DFT results

When Al₃GaMg₂O₈ (space group R3̄m) is calculated with DFT-HSE06, the max. Γ phonon freq. (computed cell) is 755.4 cm⁻¹ and the MgAl₂O₄–MgGa₂O₄ mixing energy (Fd3̄m endmembers as reference) is 5.558 meV per atom. When Al₃CoNiRu (space group P4mm) (-2% biaxial strain in the (001) plane) is calculated with DFT-r2SCAN, the phonon contribution to the basal-plane electrical resistivity at 300 K is 8.501 μΩ cm, the phonon-limited electrical resistivity ρ_c at 300 K is 9.583 μΩ cm, the λ_e-ph is 0.150 and the average distance an electron travels between collisions at 300 K is 24.50 nm. We ran DFT-r2SCAN on Al₄As₄GaSb (space group Imm2) and found that its B_0 is 70 GPa. When AlBN₂ (space group R3m) (-0.75% uniaxial strain along [0001]) is calculated with DFT-r2SCAN, the calculated lowest direct bandgap is 4.489 eV. We ran DFT-PBEsol on Ca₃Fe₂O₅ (space group Immm) (remark: doubtful: two programs disagree under PBEsol) and found that its net magnetic moment μ is 0.5 μB/atom. We ran DFT-r2SCAN on Li3MoO3F3 (space group R3) (-1% biaxial strain in the (0001) plane) and found that its elastic strain energy is 0.976 meV per atom and its mean in-plane stress (negative in compression) is -1.553 GPa. We ran MS-PBEl on LiFeF6 (space group R-3) (+3.6% shear strain between [0001] and [11-20]) and found that its net magnetic moment μ is 0.4 μB/atom. We ran DFT-r2SCAN on BaCo2Sn2 (space group I4/mmm) and found that its heat of formation is -0.1 eV/atom. When BiBr₅Cs₂IIn (space group P1) is calculated with DFT-PBEsol (remark: doubtful), the average ε_∞ is 6.569 and the orientationally averaged refractive index in the long-wavelength limit is 2.563. We ran PET-MAD-S 1.6 (machine-learned potential) on S₂Zr (space group Pbca) and found that its V/N is 20 Å3/atom. When GaAl2As3 (space group C222) is calculated with GFN1-xTB (tight binding), the modulus of rigidity (Hill average) is 28.62 GPa, the E_VRH is 74.59 GPa, the Poisson's ratio from the Hill-averaged bulk and shear moduli is 0.303, the Vickers hardness predicted by an empirical model is 4.322 GPa, the polycrystalline longitudinal elastic wave velocity v_l is 4.854 km/s and the shear sound speed (polycrystalline) is 2.580 km/s. When ilmenite-type GeO₃Zn (+2.4% biaxial strain in the (0001) plane, other dimensions held) is calculated with DFT-r2SCAN (remark: without LO-TO splitting), the highest optical phonon frequency at Γ is 669 cm⁻¹.